First-principles data

According to r2SCAN+rVV10, the initially clean (10-10) surface of GaN after 4.1 N per nm² have each been replaced by 3 Cl (simulation cell with a 0.99 nm² cross-section parallel to the surface) (remark: a rebuilt layer, which a real surface needn't reach; from a provisional projection) has an initial mean ICOHP of intact Ga–N backbonds, surface Ga later bonded to 1 added Cl of -5.92 eV and an average Ga-N back-bond ICOHP after surface modification (unbroken bonds, surface Ga with 1 added Cl) of -5.98 eV. According to r2SCAN+rVV10, the β-Si₃N₄(0001) surface with initial F and NH coverages of 6.0 and 6.0 nm⁻², respectively, after uptake of 1.3 HF per nm² (simulation cell with a 1.50 nm² cross-section parallel to the surface) (remark: a rebuilt layer, which a real surface needn't reach; from a provisional projection) has a mean Si–N back-bond ICOHP on the unmodified surface (bonds that stay intact, surface Si later lifted and bonded to 1 added F) of -8.49 eV and a ⟨ICOHP⟩ of intact Si–N back bonds after modification (lifted surface Si carrying 1 added F) of -8.74 eV. At the r2SCAN+rVV10 level, initially clean AlN(10-10) with 2.2 adsorbed HCl molecules per nm² (simulation cell with a 0.93 nm² cross-section parallel to the surface) (remark: from a provisional projection) shows an initial mean ICOHP of intact Al–N backbonds, surface Al later bonded to 1 added Cl of -6.41 eV and an average Al-N back-bond ICOHP after surface modification (unbroken bonds, surface Al with 1 added Cl) of -5.43 eV.